crystal, space group, case, theory, remark, formation energy [eV]
Cu4BiP10, R3m, "neutral P vacancy (site 2 of 4), 30-atom cell, from the pure elements", r²SCAN, -, 2.31
barium gold germanide Ba₄Au₅Ge₃, Cm, "neutral Ge vacancy (next to 3 Au and 1 Ge), 36-atom cell, chemical potentials of the pure elements", r²SCAN, -, 1.29
tetragonal bismuth oxybromide, -, "neutral Br vacancy, 24-atom cell, chemical potentials of the pure elements", r2SCAN+D3(BJ), -, 3.51
strontium bismuth oxide Sr₃BiO₆, R3̄, "neutral Sr vacancy, 40-atom cell, chemical potentials of the pure elements", PBEsol, -, 9.71
Hf₃TiSe₄Te₄, P3m1, "neutral Te vacancy (site 1 of 4), 36-atom cell, chemical potentials of the pure elements", PET-OMat-S (machine-learned potential), doubtful: it includes the strain energy of another functional's geometry, 1.12
CuGaCl₂I₂, P1, "neutral I vacancy (site 2 of 2), 36-atom cell, chemical potentials of the pure elements", r2SCAN+rVV10, doubtful: it includes the strain energy of another functional's geometry, 2.59
Pt2Cu2Al, R-3m, "neutral Al vacancy, 35-atom cell, from the pure elements", r2SCAN+rVV10+SOC, doubtful: it includes the strain energy of another functional's geometry, 1.21
PdAg₃ intermetallic, Pmmn, "neutral Ag vacancy (site 1 of 2), 32-atom supercell, Pd-rich conditions", HSE06, doubtful: it includes the strain energy of another functional's geometry, 0.89
Hf₃TaS₂Se₆, P2/m, "neutral Se antisite on the S site, 36-atom cell, chemical potentials of the pure elements", SevenNet-0 (machine-learned potential), doubtful: it includes the strain energy of another functional's geometry, 0.37
CsH₅P₂O₈, P1̄, "neutral O vacancy (site 7 of 8), 32-atom cell, chemical potentials of the pure elements", vdW-DF-cx, doubtful: it includes the strain energy of another functional's geometry, 3.56
Y₄AgZn intermetallic, P4/mmm, "neutral Y vacancy (next to 4 Zn), 24-atom cell, chemical potentials of the pure elements", r²SCAN, -, 1.98
vanadium disilicide, I4/mmm, "neutral H interstitial defect, 27-atom supercell, V-rich conditions", OFR2, doubtful: it includes the strain energy of another functional's geometry, 0.38
ZnSn₂ intermetallic, Fm3̄m, "neutral Sn interstitial, 24-atom supercell, Sn-rich conditions", r2SCAN+SOC, doubtful, 2.00
LaScPd2, P4/mmm, "neutral Pd-on-Sc antisite, 32-atom cell, from the pure elements", PBEsol, -, 0.95
silver nickel gallium fluoride AgNi₂GaF₈, Cmmm, "neutral Ga antisite on the Ni site, 24-atom cell, chemical potentials of the pure elements", r2SCAN+rVV10, doubtful: it includes the strain energy of another functional's geometry, -0.15
TaMo₇ intermetallic, P4/mmm, "neutral Ta vacancy, 32-atom supercell, Ta-rich conditions", r2SCAN+SOC, doubtful: it includes the strain energy of another functional's geometry, 4.06